Task: estimate the DFT-PBE result for In$_{4}$LiMg (space group P4/mmm).
Answer: volume 23.9 Å³/atom

Q: What does DFT-r2SCAN give for Ba$_{4}$Mo$_{5}$O$_{15}$ (space group P4/m)?
A: The largest atomic moment is 0.82 μB, the magnetisation is 0.00 T, the size of the spin polarisation at Fermi level is 0.0 % and the lead of parallel spins over the best other order is -28 meV per magnetic atom.

Q: What does r²SCAN+rVV10 give for NaMgPO4 (space group P21)?
A: The lowest optical vibration at Γ is 36 cm⁻¹ and the highest vibration at Γ, with the longitudinal shift is 1159 cm⁻¹.

Q: What does DFT-r2SCAN give for Na$_{3}$TbTl$_{4}$ (space group R3m)?
A: The volume is 27.1 Å³/atom.

Q: What does DFT-r2SCAN give for H$_{3}$NaRh (space group P6$_{3}$/mmc)?
A: The volume is 9.7 Å³/atom.

Task: estimate the DFT-r2SCAN result for InRbS$_{6}$Si$_{2}$ (space group I4/mcm).
Answer: electronic permittivity by r2SCAN 3.77

Q: What does DFT-PBEsol give for O$_{6}$Sr$_{2}$TaTc (space group Fm$\bar{3}$m)?
A: The density is 7.25 g/cm³ and the states at Fermi level is 0.14 per eV per atom.

Q: What does DFT-r2SCAN give for sodium metasilicate (Na$_{2}$SiO$_{3}$) (space group Cmc2$_{1}$)?
A: The electronic permittivity is 2.34.

Task: estimate the DFT-HSE06 result for Tl2SnSb2S6 (space group P-3).
Answer: calculated least direct gap 1.90 eV

Task: estimate the DFT-r2SCAN result for CsNi$_{2}$Sb$_{2}$ (space group C2/m).
Answer: resistivity at 300 K 61.0 μΩ cm

Task: estimate the PBEsol, quasi-harmonic to first order result for InPd$_{2}$Yb$_{2}$ (space group P4/mbm).
Answer: mean linear thermal expansion at 300 K by PBEsol 14.7 10⁻⁶/K, mean linear thermal expansion from 300 to 1000 K by PBEsol 15.2 10⁻⁶/K, mean Grüneisen parameter at 300 K by PBEsol 1.72 and thermal pressure coefficient at 300 K by PBEsol 3.41 MPa/K

Task: estimate the DFT-HSE06 result for HgMoO4 (space group C2/c).
Answer: calculated least direct gap 3.74 eV

Q: What does r²SCAN, for the best-conducting or the mean polarisation give for Cu$_{4}$HfLi (space group F$\bar{4}$3m)?
A: The energy of the lowest plasmon for the best-conducting or the mean polarisation is 9.58 eV.

Q: What does DFT-r2SCAN give for C$_{4}$CaN$_{4}$S$_{4}$Zn (space group P$\bar{1}$)?
A: The density is 1.97 g/cm³, the energy above competing phases is 285 meV/atom and the cohesive energy is 4.85 eV/atom.

Task: estimate the DFT-HSE06 result for F$_{4}$La$_{3}$O$_{4}$Y (space group P$\bar{4}$3m).
Answer: calculated band gap 5.93 eV

Q: What does DFT-HSE06 give for LiN$_{4}$Ta$_{3}$ (space group Pnnm)?
A: The calculated band gap is 0.00 eV.

Q: What does r²SCAN+rVV10 give for GeSeTe$_{3}$Zr (space group Pmn2$_{1}$)?
A: The hole mass in the lightest direction within the layers is 0.75 mₑ and the ratio of the heaviest to the lightest hole mass within the layers is 1.1.

Q: What does DFT-r2SCAN give for KPd$_{2}$Sb$_{2}$ (space group I4/mmm)?
A: The magnetic moment is 0.00 μB/atom.

Q: What does DFT-r2SCAN give for Al$_{2}$MgPd (space group Cmcm)?
A: The formation energy is -0.54 eV/atom.

Q: What does r²SCAN, of the electrons alone, at long wavelengths give for CsO$_{2}$Tl (space group I4/mcm)?
A: The refractive index is 1.935 and the birefringence is 0.328.

Q: What does r²SCAN+rVV10 give for Ga$_{2}$I$_{8}$Mg (space group C2/m)?
A: The density is 4.54 g/cm³, the energy above competing phases is 6 meV/atom and the cohesive energy is 2.50 eV/atom.

Q: What does r²SCAN+D4 give for Br$_{3}$Sb$_{4}$ (space group P$\bar{3}$)?
A: The density-of-states mass of the electrons is 0.53 mₑ, the electrons' least distance to the next band, among the states near their edge is 0.06 eV, the electron mass in the lightest direction is 0.46 mₑ, the electron mass in the heaviest direction is 0.89 mₑ, the electrons' distance to the next band at their edge is 0.56 eV and the density-of-states mass of the holes is 1.90 mₑ.

Q: What does r²SCAN+rVV10 give for RaSeO3 (space group Pm-3m)?
A: The magnetic moment is 0.00 μB/atom.

Q: What does DFT-r2SCAN give for TlGaAs2 (space group Pmc21) (temperature: 300, doping: 20)?
A: The two-signed Seebeck coefficient at 300 K is -43 μV/K.